Computed values

At the r2SCAN+rVV10 level, the reaction Zn-O + H2O → Zn-OH + H-O of one molecule with one Zn-O bond in InGaZnO4 (amorphous) (at one 1.97 Å bond picked for a low transition state, with the attacked Zn bonded to 4 O, and the leaving O to 2 Zn and 2 In at angles of 84°, 113° and 166° to the bond, at the transition state) (remark: a learned potential made the glass; other bonds change too; the attacked bond doesn't fully break) shows a Bader charge of the attacked Zn of 1.32 e, a Bader charge of the leaving O of -1.30 e, a Bader charge of the molecule's O of -1.29 e and a Bader charge of the transferred H of 0.63 e.